Simulation summary

transition-state theory on r²SCAN+rVV10 predicts that one NH3 molecule in TiSi<sub>2</sub>O<sub>6</sub> (amorphous) (at one cell's bottleneck, in a ring of 1 Ti, 7 Si and 8 O atoms, centred 1.71 Å from the nearest atom of the undisturbed glass, closest contact H to O 1.98 Å) (remark: not checked against measurements; a learned potential made the glass; a lower path may be missing; uncertain by an order of magnitude or more; a real film may be far more permeable) has a log10(P in mol/m/s/Pa) for the given cell, dilute-gas regime, 200 °C of -23.7, a log10(P in mol/m/s/Pa) for the given cell, dilute-gas regime, 400 °C of -21.2 and a log10(P in mol/m/s/Pa) for the given cell, dilute-gas regime, 900 °C of -18.5.